Computed values

| crystal | symmetry | system | functional | remark | result |
|---|---|---|---|---|---|
| CuInSiTe₄ | I-4 | - | hybrid DFT (HSE06) | - | calculated Eg (direct) 1.86 eV |
| Ta₃Mo | Cmmm | - | the Boltzmann equation for a metal (on r2SCAN's electron-phonon coupling, with PBEsol's spin-orbit correction) | - | electron MFP at 300 K (r²SCAN, incl. SOC correction if any) 4.8 nm; phonon-limited electrical resistivity at 300 K (r2SCAN, including any spin-orbit correction) 14.48 micro-ohm cm; electrical resistivity of a square nanowire 8 nm wide at 300 K (r2SCAN, with any SOC correction) 18.0 micro-ohm cm; electron transport relaxation time τtr at 300 K (Drude model, r2SCAN, incl. any SOC correction) 6.6 fs; resistivity anisotropy ρ_max/ρ_min 1.38; electrical resistivity due to phonon scattering at 300 K along the least resistive direction 12.08 micro-ohm cm |
| Sc3PbS | Pnma | - | phonons alone in PBEsol, at 300 K | - | electron mean free path at 300 K 1.6 nm |
| Sm₂MnTiO₆ | P2₁/c | - | r2SCAN+U | 4f moments left out | maximum on-site magnetic moment 4.17 Bohr magnetons; spontaneous magnetization 0.00 T; energy advantage of parallel spin alignment over the best alternative arrangement -3 meV per magnetic atom |
| Sc₂(SeO₃)₂(SeO₄) | P2₁/c | - | r2SCAN+rVV10 | - | electron DOS mass 6.84 m₀; valence-band DOS effective mass 6.94 m₀; smallest vertical gap to the next band up among states near the conduction band edge 0.00 eV; lightest principal electron mass 3.55 m₀; electron effective mass in the heaviest direction 13.17 m₀; magnitude of the exchange splitting of the conduction band edge 0.00 eV |
| ScRuGe | P-62m | - | phonons alone in r2SCAN, at 300 K | - | electron MFP at 300 K (r²SCAN, incl. SOC correction if any) 3.8 nm; intrinsic (phonon-limited) resistivity ρ at 300 K 81.32 micro-ohm cm |
| Cd₄ZnSe₅ | R3m | - | perturbation theory (r2SCAN) | - | clamped-ion permittivity ε∞ used for AMSET transport calculations 6.6 |
| HfAs₂ (hafnium diarsenide) | Pnma | (1 0 1)-oriented surface | r2SCAN+rVV10 | - | E_vac − EF 4.19 eV |